DFT results

SrCF in C2/m by HSE06 => computed minimum direct energy gap 5.206 eV
Lu3CP in #63 by r2SCAN+SOC => formation energy from the elements -0.98 eV/atom
MgCd2HgTe4 in #156, ordered P3m1 structure with 40% unlike-atom pairs by HSE06 => total energy with respect to the P3m1 configuration with 20% unlike-atom pairs -0.965 meV/atom
Mg2ZnSe2Te in I-4m2, +1.12% shear strain between [100] and [001] by GW (G0W0@r2SCAN) => computed band-gap energy 3.18 eV
IrPtAg2Al4 in #99, +1.5% strain applied along the [100] axis by r²SCAN => electronic DOS in a window of about ±0.2 eV centered on the Fermi energy 0.275 states/eV per atom, energy difference ΔE with respect to the unstrained lattice 1.404 meV/atom, uniaxial stress σ (positive in tension) 1.780 GPa
In3Ga3S2Te4 in #8 by MACE-MPA-0+D3(BJ) (machine-learned potential) (remark: without LO-TO splitting) => top zone-centre optical mode 282 cm-1
Pb4MgS3Se2 in #107 by AM05 => reciprocal of the direction-averaged inverse hole effective mass 0.264 m0
V2CSb in #194 by PBEsol => incompressibility 164 GPa
Nb2Co7 in #12, under biaxial strain of -0.8% in the (100) plane by MACE-MPA-0 (machine-learned potential) => energy difference ΔE with respect to the unstrained lattice 1.442 meV/atom, average in-plane stress (tensile positive) -2.370 GPa
CdHg3Zn4Se8 in #156 by r²SCAN => formation energy from the elements -0.58 eV/atom
Ti3Sn in #221, under biaxial strain of -1.2% in the (110) plane by HSE06 => computed band-gap energy 0.00 eV
Na2ScTiO4 in #10, under biaxial strain of +1.6% in the (001) plane by r²SCAN => longest Ti bond length in the first coordination shell 2.111 Å, strain component in the direction normal to (001) -0.850 %